With DFT-PBEsol, we obtain for HfTaW2C (hafnium tantalum tungsten carbide) [#123] a G of 123 GPa and a Young's modulus of elasticity of 318 GPa.
With DFT-r2SCAN, we obtain for Al3BC [P63/mmc] a G of 141 GPa and a Young's modulus of elasticity of 324 GPa.